Calculated properties

Calculations on monoclinic Nb₂Ta₃HfN₆ in Cm with r²SCAN (remark: doubtful: it includes the strain energy of another functional's geometry) yield an energy of mixing from HfNb5N6 and HfTa5N6 in the C2/m structure of -16.00 meV/atom.